Q: What does RPBE ΔSCF on r2SCAN+rVV10 geometries give for a surface Co atom (bonded to 9 Co, and to B of the adsorbate; level with the adsorbate-free surface's top heavy atom) beside the adsorbed product of the step BH3 → BH2* + H* on bare Co(0001) (coverage 1.19 per nm²) (remark: its lab check passed, but had no case like this; the product may have lower forms; about the mean of a spin-split line)?
A: The core-level Co 2p3/2 binding-energy shift (relative to the substrate's own line) is -0.08 eV.